DFT results

crystal  system  functional  remark  result
reaction Ru(EtCp)2* → Ru(cyclo[C(CHCH3)CHCHCHCH])(EtCp)* + H* on Ru(0001) precovered with 7.5 O per nm²  surface cell area 1.59 nm²  rev-vdW-DF2  this method missed its lab check on clean surfaces' barriers; the barrier may be too high, as the path starts above the reactants' lowest state  intrinsic activation energy of the surface step, from the adsorbed reactant 0.89 eV; change in apparent activation energy relative to the clean surface, both measured from the gas phase 0.63 eV
*CH₂CC → *CHCC + *H over Mo(321)  -  r2SCAN+rVV10//rev-vdW-DF2  the same calculation in rev-vdW-DF2 missed its lab check  intrinsic activation energy of the surface step, from the adsorbed reactant 0.53 eV
Co(CO)₂(NO)(a) → Co(CO)₂(a) + NO(a), CoSi₂(110), Co/Si termination  -  r2SCAN+rVV10//rev-vdW-DF2  the same calculation in rev-vdW-DF2 missed its lab check  intrinsic activation energy of the surface step, from the adsorbed reactant 0.61 eV
the reaction CHCHC* → CHC* + CH* on Ir(111)  -  optB88-vdW//rev-vdW-DF2  the same calculation in rev-vdW-DF2 missed its lab check  intrinsic activation energy of the surface step, from the adsorbed reactant 1.30 eV
CH₃C* dissociation to CH₂C* + H* on the (110) face of the γ phase of TiAl, Al-terminated  -  r2SCAN+rVV10//rev-vdW-DF2  the same calculation in rev-vdW-DF2 missed its lab check; the slab's lower magnetic state isn't used  intrinsic activation energy of the surface step, from the adsorbed reactant 0.91 eV
*CH₃C(N)NC(CH₂)CH₂O → *CH₃C(N)NC(CH₂)CHO + *H over Cu(111)  -  r2SCAN+rVV10//rev-vdW-DF2  the same calculation in rev-vdW-DF2 missed its lab check  intrinsic activation energy of the surface step, from the adsorbed reactant 0.93 eV
Al(CH₃CH(CH₂)CH₃)3Cl* → Al(CH₃CH(CH₂)CH₃)3* + Cl* on the Al-terminated RuAl(100) surface  -  optB88-vdW//rev-vdW-DF2  the same calculation in rev-vdW-DF2 missed its lab check  intrinsic activation energy of the surface step, from the adsorbed reactant 0.84 eV
Mo(CO)₄* dissociation to Mo(CO)₃* + CO* on Si-terminated MoSi₂(112) (tetragonal phase)  -  rev-vdW-DF2  this method missed its lab check  intrinsic activation energy of the surface step, from the adsorbed reactant 0.97 eV